{"formula": "O2 Te1", "sg": "P2_1/c, No. 14", "xc": "r²SCAN+D4", "formation energy from the elements [eV/atom]": -0.7, "expt.": "O2 Te1 (P41212): formation enthalpy = -322.6 kJ/mol (298 K)"}
{"formula": "Ag4 F4 K3 N4 Na1 O12", "sg": "Pm, No. 6", "xc": "HSE06 hybrid DFT", "calculated band gap [eV]": 3.5}